Task: estimate the PBEsol result for S_Mo at the (112)[1-10] STGB in C11b MoSi2 (with 1.22 solute atoms per square nanometre) (remark: not checked against measurements).
Answer: segregation energy relative to the equivalent site in bulk MoSi2 (negative if bound), most stable site -2.02 eV